compound; space group; functional; K0 [GPa]
Ir-Cu-Al compound IrCu5Al6; Immm, No. 71; r2SCAN; 153